DFT results

* CsMg4SbAs2 (P4/mmm): TASK theoretical smallest direct gap 2.151 eV